First-principles data

Crystal & Space group & Method & Result & experiment \\
\hline
Nd2Fe15Co2 & R-3m & r²SCAN & mass per unit volume 7.73 g/cc; formation energy with respect to competing phases 110 meV atom⁻¹; DOS at the Fermi level 0.64 per eV per atom & - \\
Ca1 Pd4 Te2 & P4₂/mnm, No. 136 & r²SCAN & mass per unit volume 8.63 g/cc; E_coh per atom 3.97 eV/atom; DOS at the Fermi level 0.34 per eV per atom & - \\
F1 Ge4 Na5 Nd4 O16 & I4̄, No. 82 & r²SCAN+rVV10 & mass per unit volume 5.12 g/cc; formation energy with respect to competing phases -5 meV atom⁻¹ & - \\
hafnium oxide & P4₂/nmc, No. 137 & r²SCAN & mass per unit volume 10.50 g/cc; E_coh per atom 7.77 eV/atom & HfO2 (monoclinic, P21/c): cohesive energy = 7.6959 eV per atom (0 K); HfO2 (phase not stated): density = 10.2 g/cm³ \\
LiGeSbSe3 & P3m1 & r²SCAN+rVV10 & mass per unit volume 5.32 g/cc; formation energy with respect to competing phases 47 meV atom⁻¹; E_coh per atom 3.29 eV/atom & - \\
Mg2HgSe3 & Cc & r²SCAN+rVV10 & mass per unit volume 4.99 g/cc; formation energy with respect to competing phases 33 meV atom⁻¹; E_coh per atom 3.11 eV/atom & - \\
Ni12Pt3Al & P4/mmm & r²SCAN & mass per unit volume 11.72 g/cc; formation energy with respect to competing phases 39 meV atom⁻¹; E_coh per atom 4.94 eV/atom; DOS at the Fermi level 1.12 per eV per atom & - \\
SiTe & Cmc21 & vdW-DF-cx & mass per unit volume 4.71 g/cc; formation energy with respect to competing phases 36 meV atom⁻¹ & - \\
skutterudite Co₂Ge₃S₃ & - & r²SCAN & mass per unit volume 5.60 g/cc; formation energy with respect to competing phases -72 meV atom⁻¹; E_coh per atom 4.16 eV/atom & CoGe1.5S1.5 (alloy, skutterudite-type, ordered anions, R3): density = 5.57 g/cm³ (298 K, X-ray density) \\
Cr1 O6 Sc1 Te1 & P321, No. 150 & r²SCAN & mass per unit volume 5.31 g/cc; formation energy with respect to competing phases 9 meV atom⁻¹; E_coh per atom 5.26 eV/atom & - \\
Ba2ZrS4 & I4/mmm & r²SCAN+rVV10 & mass per unit volume 4.23 g/cc; formation energy with respect to competing phases -2 meV atom⁻¹; E_coh per atom 5.50 eV/atom & - \\
Ga1 Pr3 Se2 & C2/m, No. 12 & r²SCAN & mass per unit volume 6.37 g/cc; formation energy with respect to competing phases 37 meV atom⁻¹; DOS at the Fermi level 0.28 per eV per atom & - \\
Pd3Pb2Sb & Cmc21 & r²SCAN+rVV10 & mass per unit volume 11.19 g/cc; formation energy with respect to competing phases -10 meV atom⁻¹; E_coh per atom 4.08 eV/atom; DOS at the Fermi level 0.29 per eV per atom & - \\
Au4 Mg1 Sc3 & R3̄m, No. 166 & r²SCAN+rVV10 & mass per unit volume 10.51 g/cc; formation energy with respect to competing phases -4 meV atom⁻¹; E_coh per atom 4.50 eV/atom; DOS at the Fermi level 0.47 per eV per atom & - \\
lithium zinc germanate & Pc, No. 7 & r²SCAN & mass per unit volume 4.16 g/cc; formation energy with respect to competing phases -35 meV atom⁻¹; E_coh per atom 4.53 eV/atom & - \\
Au1 In2 La5 & Pbam, No. 55 & r²SCAN & mass per unit volume 7.25 g/cc; formation energy with respect to competing phases 34 meV atom⁻¹; E_coh per atom 4.05 eV/atom; DOS at the Fermi level 1.09 per eV per atom & - \\
Ac3AlS6 & Cmc21 & r²SCAN+rVV10 & mass per unit volume 5.30 g/cc; formation energy with respect to competing phases 22 meV atom⁻¹; E_coh per atom 5.61 eV/atom & - \\
B2 Ni1 Ta2 & P4/mbm, No. 127 & r²SCAN & mass per unit volume 13.22 g/cc; formation energy with respect to competing phases 76 meV atom⁻¹; E_coh per atom 7.27 eV/atom; DOS at the Fermi level 0.46 per eV per atom & - \\
β-niobium oxynitride & - & optB86b-vdW & mass per unit volume 6.35 g/cc; formation energy with respect to competing phases -47 meV atom⁻¹ & - \\
K3 O8 P2 Tb1 & P2₁/m, No. 11 & r²SCAN & mass per unit volume 3.99 g/cc; formation energy with respect to competing phases -45 meV atom⁻¹ & - \\
CrUO4 & Pbcn & r²SCAN+U & mass per unit volume 8.00 g/cc; formation energy with respect to competing phases -31 meV atom⁻¹ & - \\
Ta4 Ti1 W3 & P4/mmm, No. 123 & r²SCAN & mass per unit volume 16.24 g/cc; formation energy with respect to competing phases 57 meV atom⁻¹; E_coh per atom 7.55 eV/atom; DOS at the Fermi level 1.07 per eV per atom & - \\
Ag1 In1 Mg14 & P4/mmm, No. 123 & r²SCAN & mass per unit volume 2.69 g/cc; formation energy with respect to competing phases 34 meV atom⁻¹; E_coh per atom 1.86 eV/atom; DOS at the Fermi level 0.38 per eV per atom & - \\
PaIr3 & Pm-3m & r²SCAN & mass per unit volume 20.00 g/cc; formation energy with respect to competing phases -222 meV atom⁻¹; E_coh per atom 7.83 eV/atom; DOS at the Fermi level 0.42 per eV per atom & - \\
Sr3Sn5 & Cmcm & r²SCAN & mass per unit volume 5.60 g/cc; formation energy with respect to competing phases 22 meV atom⁻¹; E_coh per atom 3.34 eV/atom; DOS at the Fermi level 0.40 per eV per atom & - \\
zinc silicate & Pnma, No. 62 & r²SCAN & mass per unit volume 5.01 g/cc; formation energy with respect to competing phases 61 meV atom⁻¹; E_coh per atom 4.88 eV/atom & Zn2SiO4 (willemite, R-3): density = 4 g/cm³ (specific gravity) \\
wurtzite magnesium sulfide & P6₃mc, No. 186 & r²SCAN+rVV10 & mass per unit volume 2.08 g/cc; formation energy with respect to competing phases 49 meV atom⁻¹; E_coh per atom 4.10 eV/atom & MgS (Fm-3m): cohesive energy = 739 kJ/mol (heats of formation); MgS (cubic, Fm-3m): density = 2.68 g/cm³ (298 K) \\
K1 Na1 O5 Sm1 Ta1 & P4/nmm, No. 129 & r²SCAN & mass per unit volume 5.90 g/cc; formation energy with respect to competing phases -9 meV atom⁻¹ & - \\
O4 Ti3 & I4/mmm, No. 139 & r²SCAN & mass per unit volume 4.97 g/cc; formation energy with respect to competing phases 40 meV atom⁻¹; E_coh per atom 6.65 eV/atom; DOS at the Fermi level 0.30 per eV per atom & - \\
Au1 In1 Yb1 & P6̄2m, No. 189 & r²SCAN & mass per unit volume 11.66 g/cc; formation energy with respect to competing phases -43 meV atom⁻¹; E_coh per atom 3.42 eV/atom & - \\
Mg2ZnO3 & Immm & r²SCAN & mass per unit volume 4.77 g/cc; formation energy with respect to competing phases 30 meV atom⁻¹; E_coh per atom 4.73 eV/atom & - \\
perovskite praseodymium gallate & - & HSE06 & mass per unit volume 7.35 g/cc; formation energy with respect to competing phases 14 meV atom⁻¹ & density = 7.399 g/cm³ (perovskite, from unit-cell volume) \\